DFT results

Compound; Space group; Theory; Result
Fm-3m NdSe(100) on 6H SiC(10-10); -; r²SCAN+rVV10; "shortest distance across 2.47 Å; interface dipole -2.80 eV"
(10-14)-oriented As2Ga2O7Sr surface; R32; r2SCAN; surface energy 0.8 J/m2